orthorhombic Zn₂Be₂STe₃ (space group Pmm2) (at 0.5 GPa) was studied in HSE06, where its theoretical energy gap equals 2.4 eV.

monoclinic PtNi₃Ti₃P₄ (space group Cm) was studied in mBJ, where its theoretical energy gap equals 0.6 eV.

orthorhombic Al₂CuIr (space group Cmme) was studied in HSEsol, where its V/N equals 13 Å³ per atom.

tetragonal Al₄GaN₅ (space group I4/m) (-4.5% uniaxial strain along [100], other dimensions held) was studied in PBEsol, where its CBM effective mass equals 0.41 m0.

Within HSE06, orthorhombic PtNiRh₆ (space group Cmmm) is found to have a magnetic moment of 0.4 μ_B/atom.

monoclinic NbTaY₂O₈ (space group P2) was studied in SevenNet-l3i5 (machine-learned potential), where its K0 equals 133 GPa.

Within PET-OMat-S (machine-learned potential), SrSn5Te6 (space group C2/m) is found to have a wavenumber of the lowest-lying optical phonon at the Brillouin zone centre (negative if imaginary) of -34.63 cm^-1.

hexagonal Cu₅Mo (space group P-62m) was studied in SevenNet-l3i5 (machine-learned potential), where its K0 equals 169 GPa.

Within rVV10, alpha-oxygen (+2% uniaxial strain along [010], other dimensions held) (remark: doubtful: a reported test of magnetic order or of stability may not show what is said of it) is found to have a magnetic moment of 1.0 μ_B/atom.

trigonal W₃RuC₂N₂ (space group P3m1) was studied in HSE06, where its ΔEf equals 0.1 eV atom⁻¹.

monoclinic KSbI₄ (space group C2/m) (-0.75% biaxial strain in the (100) plane) was studied in GW (G0W0 from HSE06) (remark: doubtful: the k-points may have missed a band edge, or a crossing of bands), where its theoretical energy gap equals 2.9 eV.

tetragonal Zn₄S₃Se (space group P-4m2) was studied in PBEsol, where its Hill shear modulus equals 32.59 GPa, its Young's modulus (Voigt–Reuss–Hill average) equals 85.38 GPa, its elastic stiffness constant C11 equals 127.0 GPa, its elastic stiffness constant C12 equals 35.63 GPa and its elastic stiffness constant C13 equals 61.72 GPa.